Computed values

1. Ga2Ti2Sn2O9 [P21]: DFT-r2SCAN density 5.18 g/cm³, cohesive energy 5.49 eV/atom
2. CdAlAsS [Pca21]: DFT-r2SCAN density 4.29 g/cm³, cohesive energy 3.37 eV/atom
3. rhombohedral SmAlO3, H interstitial (H_i): DFT-r2SCAN (remark: 4f moments left out) binding energy of one added H atom -3.57 eV, volume that one added H atom takes up 4.4 Å³, change of the cell's net moment with one H atom added 1 μB
4. Pt8PTe7 [R3m], element: H: DFT-r2SCAN mean binding energy of H in the voids 0.32 eV, swelling on filling with H 0.4 %
5. NiCr3Ru4(BO3)8 [R-3]: r2SCAN+U theoretical band gap 0.86 eV
6. LiMgMn2Te4 [I-4]: DFT-r2SCAN theoretical band gap 0.00 eV
7. Y7Al8ThO24 [Pm]: DFT-r2SCAN density 5.86 g/cm³, energy above competing phases 74 meV/atom, cohesive energy 6.86 eV/atom
8. Ti3Ru3Pt2 [P2/m]: DFT-r2SCAN volume 14.7 Å³/atom